DFT results

ωB97X-D3(BJ) predicts that gaseous CaF (name: calcium monofluoride) has a Ca-F distance of 1.967 Å.